DFT results

formula  system  method  minimum Ga-Ir distance between adsorbate Ga and surface Ir [Å]
GaEt3 adsorbed on bare Ir(111)  coverage 0.98 per nm², reacted: split into GaC2H5 (on Ir) and 2 × C2H5 (on Ir), 2 Ga-C bonds opened  vdW-DF2  2.54